{"formula": "Ba2Y2LiAg3", "sg": "I4mm", "xc": "WC", "remark": "doubtful: it includes the strain energy of another functional's geometry", "mixing energy relative to BaYAg₂ and BaYLi₂ in the P4/mmm structure [meV per atom]": -15.17}